Simulation summary

compound, symmetry, system, theory, energy relative to the unstrained cell [meV/atom], "mean in-plane stress, positive in tension [GPa]"
rhombohedral GeSb2Te4 (GST124), No. 166, "+1% biaxial strain in the (0001) plane, other dimensions held", MACE-MPA-0 (machine-learned potential), 1.562, 0.812